{"compound": "gas-phase EI fragmentation AsOI + e⁻ → [AsI]⁺ + O + 2e⁻", "method": "B2GP-PLYP-D3(BJ)//ωB97X-D3(BJ)", "remark": "not checked against measurements", "thermochemical threshold energy at 0 K [eV]": 13.37}
{"compound": "α-cristobalite SiO2(101) with 4.9 single Si-OH groups per nm²", "system": "reaction O-Ru(EtCp)* + H2O → O-Ru(OH)* + EtCpH (co-reactant's ligand exchange; following O-H* + Ru(EtCp)(dmpd) → O-Ru(EtCp)* + Hdmpd; the grafted Ru is bonded to one O and one OH of the surface; dmpd = 2,4-dimethylpentadienyl), slab model with a 1.63 nm² lateral cell", "method": "r²SCAN+rVV10", "zero-point correction to the activation barrier (from the adsorbed state) [eV]": -0.20, "zero-point correction to the transition-state energy (relative to the separated reactants) [eV]": -0.08, "zero-point correction to the adsorption energy before reaction [eV]": 0.13, "zero-point correction to the reaction energy (from the separated reactants to the separated products) [eV]": 0.06}
{"compound": "H⁺ fragment ion production via e⁻ + CH2F2 → CHF2 + H⁺ + 2e⁻ in the gas phase", "method": "ωB97M-V//ωB97X-D3(BJ)", "thermochemical threshold energy at 0 K [eV]": 17.74}
{"compound": "amorphous In-Zn oxide (In:Zn = 1:1)", "system": "Zn atom (bonded to 5 O at 1.98 to 2.30 Å), defect-free, quenched sample 2", "method": "HSE06 on r²SCAN geometries", "remark": "such values missed their lab check; a learned potential made the glass; the sign means little, as η is near 1", "quadrupole coupling C_Q of ⁶⁷Zn [MHz]": -15.0}